Simulation summary

[r2SCAN] Co3Ag (P-6m2), (11-20) surface, 5.2 Å film: E_vac − EF = 4.4 eV
[PBE0] In2Ge2O7 (Fd-3m, #227), Li-on-Ge substitution (LiGe), on 1 of 8 sublattice sites (remark: doubtful: the cell isn't fully relaxed): calculated largest gap near EF = 0.999 eV, calculated E_LUMO − E_HOMO = 0.000 eV, total spin moment per cell = 3 μ_B, maximum spin magnetic moment on a single atom = 0.506 μ_B; vs lab value: undoped In2Ge2O7 (C2/m): band gap 4.43 eV
[MEAM (force field)] AlFe2 (I41/amd, #141), (110) face, 7.6 Å thick film: surface energy per unit area = 2.0 J/m²
[PBEsol] Fe7Co2 (P-3m1), (0001) surface, 14.6 Å film: surface energy per unit area = 3.3 J/m²